formula, symmetry, theory, Re εr at 633 nm wavelength, imaginary relative permittivity (2nk) at 633 nm
ZnRuNb6, Pm-3, r²SCAN, -14, 35
CaBiO3, Pnma, r²SCAN, 4.2, 2.9